Calculated properties

OH-terminated amorphous SiO2 (4.1 OH nm⁻²), MoCl5 adsorbed on a full inhibitor layer of CF3COOH (bound by CF3COOH + OH* → C2O2F3* + H2O; 3.4 per nm²), less one molecule per cell,, A = 1.45 nm² per cell | transition-state theory on r2SCAN+rVV10 (remark: not checked against measurements; one patch of a glass that a learned potential made; the slab has a lower form; with estimated vibrations) | kB T² d ln k_des/dT for molecular desorption at 400 °C 0.59 eV | lg(A/s⁻¹) for desorption of the undissociated molecule, T = 400 °C 16.5 | log10 of the molecular desorption rate constant in s⁻¹ at 250 °C 10.9 | log10 of the molecular desorption rate constant in s⁻¹ at 400 °C 12.2 | log10 of the molecular desorption rate constant in s⁻¹ at 550 °C 12.9
AlH2F on Ru(0001) | optB88-vdW//rev-vdW-DF2 (remark: the same calculation in rev-vdW-DF2 missed its lab check on binding energies) | harmonic Gibbs free energy of adsorption at 10 Pa and 200 °C -2.11 eV | harmonic Gibbs free energy of adsorption at 10 Pa and 300 °C -1.86 eV | harmonic Gibbs free energy of adsorption at 10 Pa and 400 °C -1.61 eV
the reaction IrCl(CO)3(g) → Ir(s) + 1/2 Cl2(g) + 3 CO(g) | RPBE//rev-vdW-DF2 (remark: this method missed its lab check, putting depositions too far uphill) | reaction energy from total electronic energies 2.94 eV | thermodynamic driving force as ΔG of reaction at 200 °C, each gas at 1 bar 1.19 eV | thermodynamic driving force as ΔG of reaction at 300 °C, each gas at 1 bar 0.85 eV | thermodynamic driving force as ΔG of reaction at 400 °C, each gas at 1 bar 0.53 eV
gas-phase reaction [Cu(OEt)]2 → 2 Cu(OEt) | r2SCAN-D4//PBE0-D3(BJ) (remark: not checked against measurements) | dissociation enthalpy at 298 K 243.4 kJ/mol
InGaZnO4 (amorphous), H atom (of a hydroxyl; nearest O at 0.986 and 1.73 Å; its O has Ga at 2.01 Å (which has 5 O), In at 2.18 Å (4 O)) at interstitial H (charge -1; as a hydroxyl; nearest metals Zn at 2.3 Å, Ga at 2.3 Å, In at 2.6 Å, Ga at 2.7 Å and Ga at 3.2 Å) | LAK on r2SCAN geometries (remark: such values missed their lab check, which had only other elements; a learned potential made the glass; it may ionize in a larger cell; metals trap two of the electrons, and in HSE06 such forms are almost never as stable as charge +1; includes a lasting rearrangement of the glass) | ²H quadrupole coupling constant C_Q 0.224 MHz | electric field gradient asymmetry parameter 0.08
pyridine adsorbed on hydroxylated β-Ga2O3(010), with 5.8 terminal OH and 5.8 bridging OH per nm², non-dissociative adsorption, θ = 0.73 nm⁻² | HSE06-D3//r2SCAN+rVV10 (remark: not checked against measurements) | ΔE_ads (negative means binding) -1.30 eV
otherwise pristine Si(001)-2×1 surface except for one Ga atom located just underneath the site, reaction H* + H* → H2(g) (recombinative desorption) at the two atoms of one dimer (Si-H and Si-H), A = 2.36 nm² per surface cell | HSE06-D3(BJ)//r2SCAN+rVV10 (remark: r2SCAN+rVV10 missed its lab check on barriers) | barrier height 2.51 eV | activation energy of the reverse reaction starting from the adsorbed products 0.56 eV
orthorhombic TiSi2 (titanium silicide) (No. 70), diffusion of interstitial O, axes a, b, c in order of increasing length, parallel to [100], the fastest direction, H2O/H2 atmosphere with 1 bar of each gas, hypothetical dilute solution without compound formation | RPBE + harmonic transition-state theory on rescaled r2SCAN geometries and vibrations (remark: not checked against measurements; reaching this path from the most stable site may cost more) | log₁₀[Φ/(atoms m⁻¹ s⁻¹)] at 100 °C -8.2 | log₁₀[Φ/(atoms m⁻¹ s⁻¹)] at 400 °C 4.6 | log₁₀[Φ/(atoms m⁻¹ s⁻¹)] at 800 °C 10.6